{"formula": "GaIr₂Ti₈(1 1 0)", "sg": "C2/m, monoclinic", "case": "12.3 Å film", "xc": "r2SCAN", "E_surf [J m⁻²]": 2.10}
{"formula": "CdZn2S2Se", "sg": "P63mc", "case": "(10-10) surface, 6.8 Å film", "xc": "PBEsol", "E_surf [J m⁻²]": 0.36}
{"formula": "In₈Au(1 0 0)", "sg": "I4/mmm, tetragonal", "case": "19.6 Å film", "xc": "BEEF-vdW", "remark": "doubtful: it includes the strain energy of another functional's geometry", "E_surf [J m⁻²]": 0.40}
{"formula": "MgY4Zn2Al", "sg": "R-3m", "case": "(10-10) surface, 7.3 Å film", "xc": "PET-OMat-S (machine-learned potential)", "E_surf [J m⁻²]": 1.02}
{"formula": "Mo₃Ti₂(11-20)", "sg": "R-3m, rhombohedral", "case": "13.2 Å film", "xc": "rVV10", "remark": "doubtful: it includes the strain energy of another functional's geometry", "E_surf [J m⁻²]": 2.58}
{"formula": "TlCl", "sg": "Fm-3m", "case": "(110) surface, 11.2 Å film", "xc": "HSE06", "E_surf [J m⁻²]": 0.16}
{"formula": "HgK₂Cs₂Sb₂(11-20)", "sg": "R-3m, rhombohedral", "case": "15.2 Å film", "xc": "r2SCAN+SOC", "remark": "doubtful: it includes the strain energy of another functional's geometry", "E_surf [J m⁻²]": 0.22}
{"formula": "Pd₃Sb₂(0 1 0)", "sg": "Ibam, orthorhombic", "case": "21.7 Å film", "xc": "r2SCAN+rVV10", "E_surf [J m⁻²]": 0.82}
{"formula": "gallium phosphide(0001)", "sg": "R-3m, rhombohedral", "case": "12.7 Å film", "xc": "PBEsol", "E_surf [J m⁻²]": 1.57, "observed": "GaP (zinc-blende, F-43m): surface energy = 1.9 J/m² ((110) face)"}
{"formula": "USbSe", "sg": "P4/nmm", "case": "(100) surface, 8.2 Å film", "xc": "PBEsol", "E_surf [J m⁻²]": 0.94}
{"formula": "Al₃Pt(1 1 0)", "sg": "Pnma, orthorhombic", "case": "7.6 Å film", "xc": "HSE12s", "remark": "doubtful: it includes the strain energy of another functional's geometry", "E_surf [J m⁻²]": 1.27}
{"formula": "ZnLiRbO₂(1 1 0)", "sg": "C2/m, monoclinic", "case": "12.7 Å film", "xc": "HISS", "remark": "doubtful: it includes the strain energy of another functional's geometry", "E_surf [J m⁻²]": 0.88}
{"formula": "MgVN2", "sg": "R-3m", "case": "(10-10) surface, 5.0 Å film", "xc": "PBEsol", "E_surf [J m⁻²]": 2.32}
{"formula": "AlV₅(1 0 0)", "sg": "Cmmm, orthorhombic", "case": "4.3 Å film", "xc": "HSE06", "remark": "doubtful: it includes the strain energy of another functional's geometry", "E_surf [J m⁻²]": 2.54}
{"formula": "Pd₂ScLa(1 1 0)", "sg": "P4/mmm, tetragonal", "case": "11.9 Å film", "xc": "r2SCAN", "E_surf [J m⁻²]": 0.93}
{"formula": "ordered W₁.₅Mo₁.₅Al(10-10)", "sg": "R32, rhombohedral", "case": "4.0 Å film", "xc": "PET-MAD-S 1.6 (machine-learned potential)", "E_surf [J m⁻²]": 2.86}